| formula | space group | system | theory | remark | electron affinity [eV] |
|---|---|---|---|---|---|
| ordered MgSe0.5S0.5 | R-3m | (10-17) facet, outermost layer a half layer of S, subsurface Mg, from the bulk band edges | HSE | - | 3.10 |
| GaCr3HfSe8 (gallium chromium hafnium selenide) | R3m | (01-12) facet, outermost layer 3 Se, subsurface Cr2Se, from the bulk band edges | r²SCAN | - | 5.21 |
| In2Cr3F8 (indium chromium fluoride) | P-1 | (121) facet, outermost layer 4 F, subsurface InCr, from the bulk band edges | HSE | - | 2.56 |
| BaSm2CoO5 (barium samarium cobalt oxide) | Immm | (013) facet, outermost layer CoO, subsurface O, from the bulk band edges | HSE | 4f levels left out | 1.68 |
| Zn2MnTe3 | Cc | (010) surface, ending in ZnMnTe2 over Zn2Te2, from the bulk band edges | HSE | - | 3.10 |
| Cu2CoSiO5 | C2/m | (001) facet, outermost layer Cu, subsurface 2 O, from the bulk band edges | r²SCAN+U | - | 4.67 |
| ordered Ba0.5Sr0.5As | P-62m | (10-10) facet, outermost layer Ba, subsurface 2 As, from the bulk band edges | r²SCAN+rVV10 | - | 2.44 |
| ordered Ga0.125Al0.875N | Cm | (021) facet, outermost layer GaAl3N4, subsurface Al4N4, from the bulk band edges | r²SCAN | - | 1.69 |